Computed values

| Compound | Case | Functional | Remark | O 1s binding energy shift in the initial-state approximation, relative to the O mean in the pristine film [eV] | O 1s BE shift (initial state only, same atom, defective minus pristine) [eV] |
|---|---|---|---|---|---|
| non-crystalline InGaZnO4 formed by cooling at 270 kelvin per picosecond | O atom (bonded to 2 In and 2 Zn; 3.20 Å from the defect) at interstitial H (charge -1; as a hydroxyl; nearest metals Zn at 2.5 Å, Ga at 2.6 Å, Zn at 2.6 Å, Ga at 2.8 Å and In at 2.8 Å) | r2SCAN meta-GGA | not checked against measurements; a learned potential made the glass; it may ionize in a larger cell; metals trap two of the electrons, and in HSE06 such forms are almost never as stable as charge +1; without the cell's charged background, about 0.2 eV higher per unit of positive charge; with the core hole its sign may differ | -0.16 | 0.10 |